| crystal | space group | case | method | remark | result |
|---|---|---|---|---|---|
| monoclinic Li2ZrO3 | C2/c | +3% biaxial strain in the (001) plane | PBE | - | strain energy 10.36 meV/atom; average in-plane normal stress (+ tensile, − compressive) 5.362 GPa |
| Zr₃Co₃Ge₂Si | P6̄, No. 174 | - | MACE-MPA-0 (machine-learned potential) | - | Hill shear modulus 80.41 GPa; VRH Young's modulus 208.0 GPa; elastic stiffness coefficient c11 242.3 GPa; elastic stiffness coefficient c12 112.0 GPa; elastic stiffness coefficient c13 139.2 GPa; elastic stiffness coefficient c33 250.7 GPa |
| YC₂ (yttrium dicarbide) | P6/mmm, No. 191 | lattice fixed to that of YB₂ | r2SCAN | - | mean nearest-neighbour distance 2.175 Å; average nearest-neighbor distance at the 3-coordinate C site 1.906 Å |
| Ni5Cu3Sn4 | P3m1 | - | PBE | - | average DOS within approximately ±0.4 eV of the Fermi level 0.393 states/eV per atom |
| GaAl₂P₃ | P3m1, No. 156 | lattice fixed to that of GaAl₂As₃ | WC | - | orientationally averaged effective hole mass (harmonic average) 0.214 mₑ |
| AlBN2 | Amm2 | - | r2SCAN+rVV10 | - | theoretical smallest direct gap 3.060 eV |
| Na2MgSn | P63/mmc | +1% uniaxial strain along [0001] | PBE | - | theoretical E_gap 0.00 eV |
| LiPb2O6I | Fm-3m | +3% biaxial strain in the (111) plane | AM05 | doubtful | orientationally averaged effective hole mass (harmonic average) 1.745 mₑ |
| Na₂VF₆ | P3̄m1, No. 164 | - | PBE | - | unit-cell edge length a 5.440 Å; unit-cell parameter c 4.506 Å; mass density 3.033 g/cm3; mean nearest-neighbour distance 1.995 Å; minimum distance from V to any other atom 1.864 Å |
| TaGeSi | P3₂12, No. 153 | - | MACE-MPA-0 (machine-learned potential) | - | average volume per atom 15.2 Å³ per atom |
| MoRu5 | Cm | - | PET-OMat-S (machine-learned potential) | - | average volume per atom 14.1 Å³ per atom |
| CuCdZn₂O₄ | Pm, No. 6 | - | MACE-MPA-0 (machine-learned potential) | - | formation enthalpy -1.14 eV atom⁻¹ |
| Cd4SSeTe2 | Pm | at 1 GPa | PW91 | - | effective mass of electrons 0.06 mₑ |
| Co₃Ni₂Si₁₀ | C2/m, No. 12 | - | PBE | - | average DOS within approximately ±0.4 eV of the Fermi level 0.203 states/eV per atom |
| VCo₂NiSi₂ | P2₁/m, No. 11 | - | SCAN | - | average volume per atom 11.1 Å³ per atom |
| CaCdF₄ | R3̄m, No. 166 | - | PBEsol | - | theoretical E_gap 4.08 eV |
| HfSn3O8 | Pmmm | - | GLLB-SC | - | theoretical smallest direct gap 3.463 eV |
| HfTiC | R3m, No. 160 | (101̄0) plane strained biaxially by +1% | PBEsol | - | average volume per atom 14.6 Å³ per atom |
| CdZnSSe | P3m1, No. 156 | +3.6% [0001] uniaxial strain | PBEsol | - | unit-cell edge length a 3.966 Å; unit-cell parameter c 6.958 Å; mass density 5.060 g/cm3; mean nearest-neighbour distance 2.456 Å; shortest S nearest-neighbour distance 2.405 Å; maximum first-shell bond length around sulfur 2.540 Å |
| TiSnO4 | Cmmm | - | AM05 | - | frequency of the lowest Γ-point optical mode (negative values denote imaginary frequencies) -130.3 cm^-1 |
| LiPdGa₂ | Fm3̄m, No. 225 | - | vdW-DF2 | - | average DOS within approximately ±0.2 eV of the Fermi level 0.342 states/eV per atom; average Fermi velocity 9.639 10⁵ m/s |
| In2PSb | P3m1 | +1.5% uniaxial strain along [0001] | RPBE | - | strain energy 1.623 meV/atom; σ_uniaxial (tensile > 0) 1.214 GPa |
| InGaAl2Sb4 | P1 | Cm order with 54% unlike pairs | PET-OMat-S (machine-learned potential) | - | ΔE relative to the Cm ordered structure (46% unlike pairs) 0.716 meV/atom |
| Au2CuInBi | P3m1 | - | PET-OMAD-S (machine-learned potential) | - | average volume per atom 20.4 Å³ per atom |